Simulation summary

TiPd₇ (No. 225), neutral Ti antisite on the Pd site (next to 10 Pd and 2 Ti), Ti-rich environment, 32 atoms per supercell by DFT (r2SCAN) → defect formation energy -2.1 eV
Mg₂Pt₅Au (No. 55), neutral missing Mg atom, 32-atom cell, μi = μi(pure element) by PET-OMAD-S (machine-learned potential) → defect formation energy 3.1 eV
Heusler ZrAu2In (Fm-3m), neutral Au-on-Zr antisite, 32-atom cell, from the pure elements by MACE-MPA-0 (machine-learned potential) → defect formation energy 1.8 eV
SbSeCl (No. 11), neutral Se antisite on the Sb site, 24-atom cell, μi = μi(pure element) by rVV10 → defect formation energy 1.8 eV
ZrSn₃S₇Se (No. 156), neutral S self-interstitial, 36-atom cell, μi = μi(pure element) by HSE06+D3(BJ) (remark: doubtful: it includes the strain energy of another functional's geometry) → defect formation energy 1.0 eV
TiSbTe (No. 12), neutral Sb antisite on the Ti site, 30-atom cell, μi = μi(pure element) by DFT (PBEsol) → defect formation energy 3.4 eV
Nb₆Mn₃O₁₁ (No. 164), neutral missing O atom (next to 4 Nb), 40-atom cell, μi = μi(pure element) by hybrid DFT (HSE06) (remark: not the ground state; doubtful: it includes the strain energy of another functional's geometry) → defect formation energy 6.6 eV
YZrSe₃ (No. 2), neutral missing Y atom, 30-atom cell, μi = μi(pure element) by PET-MAD-S 1.6 (machine-learned potential) → defect formation energy 3.6 eV
CrFeCo₂ (No. 123), neutral missing Cr atom, 32-atom cell, μi = μi(pure element) by OFR2 (remark: doubtful: it includes the strain energy of another functional's geometry) → defect formation energy 2.5 eV
Al₅NAs₄ (No. 8), neutral As antisite on the Al site (site 2 of 5), 50-atom cell, μi = μi(pure element) by DFT (PBEsol) → defect formation energy 2.2 eV
SnSi₅C₄Ge₂ (No. 6), neutral missing Si atom (site 2 of 5), 24-atom cell, μi = μi(pure element) by DFT (r2SCAN) → defect formation energy -0.1 eV
ZrPt₃Se₅Te₃ (No. 156), neutral missing Se atom (site 1 of 5), 36-atom cell, μi = μi(pure element) by DFT (LDA) (remark: doubtful: it includes the strain energy of another functional's geometry) → defect formation energy 2.0 eV
Sc₂V₂Ge₂N (No. 139), neutral vanadium antisite on the Ge site, 35-atom cell, μi = μi(pure element) by PET-OMat-S (machine-learned potential) → defect formation energy 3.0 eV
AcCuTeO₆ (No. 149), neutral missing O atom, 27-atom cell, μi = μi(pure element) by SevenNet-0 (machine-learned potential) → defect formation energy 1.3 eV
SrMg₆Zn₄ (No. 187), neutral Mg self-interstitial, 33-atom cell, μi = μi(pure element) by LAK (remark: doubtful: it includes the strain energy of another functional's geometry) → defect formation energy 2.1 eV
TiNb3C2N2 (R3m), neutral N vacancy (next to 3 Nb and 3 Ti), 32-atom cell, from the pure elements by PET-MAD-S 1.6 (machine-learned potential) → defect formation energy 2.1 eV
Ta₂WSe₄Te₂ (No. 156), neutral missing Se atom (site 3 of 4), 36-atom cell, μi = μi(pure element) by r2SCAN+rVV10 (remark: doubtful: the cells may differ in a second way, such as a distortion that only some of them made, so their differences needn't come from the stated change) → defect formation energy 2.5 eV
Ba2GeTe2F2 (P-4m2), neutral Te-on-Ge antisite, 28-atom cell, from the pure elements by r2SCAN+SOC → defect formation energy 0.4 eV
Hf₂TaNb₃C₆ (No. 164), neutral missing Hf atom, 36-atom cell, μi = μi(pure element) by DFT (PBEsol) → defect formation energy 6.9 eV
CaCuSn (Pnma), neutral Sn vacancy, 24-atom cell, from the pure elements by PET-OMat-S (machine-learned potential) → defect formation energy 2.0 eV
Nb₂W₂S₅Se₃ (No. 8), neutral missing Se atom (site 3 of 3), 24-atom cell, μi = μi(pure element) by PET-OMat-S (machine-learned potential) (remark: doubtful: it includes the strain energy of another functional's geometry) → defect formation energy 3.1 eV
Ti6AuAs2 (P31m), neutral As vacancy, 27-atom cell, from the pure elements by DFT (PBEsol) → defect formation energy 4.5 eV
Pb₂Cd₂SnSe₅ (No. 12), neutral Sn antisite on the Se site (next to 6 Pb), 30-atom cell, μi = μi(pure element) by PET-OMat-S (machine-learned potential) → defect formation energy 2.6 eV
BaSrCa₂Pt (No. 123), neutral Ca antisite on the Ba site, 30-atom cell, μi = μi(pure element) by DFT (PBEsol) → defect formation energy 0.0 eV
Nb2Cr3Si (P63/mmc), neutral Cr-on-Nb antisite, 36-atom cell, from the pure elements by vdW-DF-C09 (remark: doubtful: it includes the strain energy of another functional's geometry) → defect formation energy 1.5 eV
HfZr₃NbN₅ (No. 107), neutral Hf antisite on the Zr site (site 2 of 3), 50-atom cell, μi = μi(pure element) by DFT (PBEsol) → defect formation energy 0.1 eV
RuCuAl₆ (No. 10), neutral missing Ru atom, 32-atom cell, μi = μi(pure element) by DFT (PBEsol) → defect formation energy 1.9 eV
Ir₂RhCo₄Ni (No. 123), neutral missing Ir atom (next to 8 Co and 4 Rh), 32-atom cell, μi = μi(pure element) by MACE-MPA-0 (machine-learned potential) → defect formation energy 1.7 eV
YSc2InN4 (C2/m), neutral N vacancy (next to 1 In, 3 Sc and 2 Y), 32-atom cell, from the pure elements by DFT (r2SCAN) → defect formation energy 3.3 eV
ZrPd₉Sb₂ (No. 123), neutral O at an interstitial site, 24-atom cell, μi = μi(pure element) by DFT (PBEsol) → defect formation energy -0.7 eV
VCu5Al2 (Pmmm), neutral V vacancy, 32-atom cell, from the pure elements by hybrid DFT (HSE06) (remark: doubtful: it includes the strain energy of another functional's geometry) → defect formation energy 1.2 eV
CsCl-type RhGa, neutral missing Ga atom, Rh-rich environment, 32 atoms per supercell by DFT (r2SCAN) → defect formation energy -0.8 eV